DFT results

* film of Ti2N (210) (P4_2/mnm) on La2Si2O7 (001) (P2_1/c): r2SCAN+rVV10 with HSE06 band edges (remark: this method failed a lab check: a barrier's change between two metals on one substrate) n-type barrier height 2.07 eV, p-type barrier height 4.88 eV
* C replacing Ge or Si at the interface between Ge and the Si(110) substrate, 1.59×10¹⁴/cm²: DFT-HSE06 segregation energy from bulk Si -0.08 eV, segregation energy from bulk Ge -0.26 eV, partitioning energy (bulk Ge minus bulk Si) 0.18 eV, band alignment shift δ(E_Ge − E_Si) 0.00 eV
* Im-3m Nb(110) on I-42d CuInSe2(101): r2SCAN+rVV10 with HSE06 band edges (remark: this method failed a lab check: a barrier's change between two metals on one substrate) n-type barrier height 0.29 eV, p-type barrier height 0.45 eV
* film of VP (10-10) (P6_3/mmc) on CaTa4O11 (10-12) (P6_322): r2SCAN+rVV10 with HSE06 band edges (remark: this method failed a lab check: a barrier's change between two metals on one substrate) n-type barrier height 1.68 eV, p-type barrier height 3.27 eV